Simulation summary

Formula	Symmetry	System	Theory	Directionally averaged tensile surface stress [N/m]
monoclinic U2W3Si4	P21/c	(100) surface plane, terminated by Si over U	r2SCAN	2.9